Calculated properties

HfVGa (space group I4/mmm), Mn atom occupying a vanadium lattice site, 1 of 10 replaced; DFT (PBEsol); DOS near E<sub>F</sub> (about ±0.4 eV) 0.820 states/eV per atom
NbIrNi<sub>4</sub> (space group F-43m), neutral Ir on the Nb site, 24-atom supercell; DFT (r2SCAN); DOS near E<sub>F</sub> (about ±0.4 eV) 0.874 states/eV per atom; spin polarization P close to the Fermi level -30.07 %; net spin magnetisation per cell 9.349 μ_B; largest local magnetic moment (spin contribution) 0.648 μ_B
FeCoSi (space group Pnma); HISS; DOS near E<sub>F</sub> (about ±0.4 eV) 0.225 states/eV per atom; spin polarization P close to the Fermi level -9.39 %; largest local magnetic moment (spin contribution) 3.010 μ_B
Ta<sub>3</sub>Ga<sub>2</sub>N (space group P4<sub>1</sub>32), P atom occupying a N lattice site, P doping level: 25%; rev-vdW-DF2 (remark: doubtful: the average over energy may be far from the value at the Fermi level itself, and can even change the other way); DOS near E<sub>F</sub> (about ±0.4 eV) 0.433 states/eV per atom
Ti<sub>3</sub>Co (space group Cmcm); AM05+U; DOS near E<sub>F</sub> (about ±0.4 eV) 1.274 states/eV per atom
Lu<sub>5</sub>Si<sub>3</sub> (space group P6<sub>3</sub>/mcm), As atom occupying a Si lattice site, As doping level: 16.7%; r²SCAN+SOC; DOS near E<sub>F</sub> (about ±0.4 eV) 0.482 states/eV per atom
Mg2YAu2 (space group I4/mmm), Ga substituting for Au, 1 in 10; hybrid DFT (HSE06); DOS near E<sub>F</sub> (about ±0.4 eV) 0.427 states/eV per atom
Ca<sub>2</sub>CuO<sub>3</sub> (space group Immm); DFT (PBEsol); DOS near E<sub>F</sub> (about ±0.4 eV) 0.129 states/eV per atom